Calculated properties

| Compound | Space group | Method | Result |
|---|---|---|---|
| BaLaPt8B2 | P6/mmm | r²SCAN | shortest Pt–B bond length 2.21 Å; minimum Pt–Pt interatomic distance 2.78 Å; shortest Ba–Pt bond length 3.17 Å; shortest La–Pt bond length 3.22 Å |
| Ti3Sn2O10 | Cmm2 | r²SCAN | shortest Ti–O bond length 1.92 Å; shortest Sn–O bond length 2.04 Å |
| CuInBi | F-43m | r²SCAN | shortest Cu–Bi bond length 2.85 Å; shortest Cu–In bond length 2.85 Å |
| Na2Ag3OsO6 | C2/m | r²SCAN | shortest Os–O bond length 1.88 Å; shortest Ag–O bond length 2.06 Å; shortest Na–O bond length 2.30 Å |
| Cu5ZnGa2 | I4/mmm | r²SCAN | minimum Cu–Cu interatomic distance 2.52 Å; shortest Cu–Zn bond length 2.52 Å; shortest Cu–Ga bond length 2.55 Å |
| Li(N2H4)2(BH4) | Pca21 | r²SCAN+rVV10 | shortest N–H bond length 1.02 Å; shortest B–H bond length 1.22 Å; shortest Li–N bond length 2.05 Å |
| C15H9BrN2O3S | P-1 | r²SCAN+rVV10 | shortest C–Br bond length 1.89 Å |
| AgCrO2F2 | P21/m | r²SCAN+U | shortest Cr–O bond length 1.60 Å; shortest Cr–F bond length 1.89 Å; shortest Ag–O bond length 2.11 Å |
| CuTaO3F | P-1 | r²SCAN+U | shortest Ta–O bond length 1.78 Å; shortest Cu–O bond length 1.86 Å; shortest Cu–F bond length 2.01 Å |
| ScTiZn2 | Fm-3m | r²SCAN | shortest Sc–Zn bond length 2.81 Å; shortest Ti–Zn bond length 2.81 Å |
| NiMn(PO4)2 | P21/m | r²SCAN+U | shortest P–O bond length 1.49 Å; shortest Mn–O bond length 1.87 Å; shortest Ni–O bond length 1.94 Å |
| Am6WO12 | R-3 | r²SCAN | shortest W–O bond length 1.94 Å; shortest Am–O bond length 2.24 Å |
| Ba2Ag2S3 | C2/m | r²SCAN+rVV10 | shortest Ag–S bond length 2.54 Å; shortest Ba–S bond length 3.05 Å |
| Ba3CaCu | Pm-3m | r²SCAN | shortest Ba–Cu bond length 3.19 Å; shortest Ba–Ca bond length 4.51 Å |
| Pd7Zn3 | C2/m | r²SCAN | shortest Pd–Zn bond length 2.52 Å |
| RbTlMoBr6 | P-31c | r²SCAN+U+rVV10 | shortest Mo–Br bond length 2.61 Å; shortest Tl–Br bond length 2.99 Å; shortest Rb–Br bond length 3.34 Å |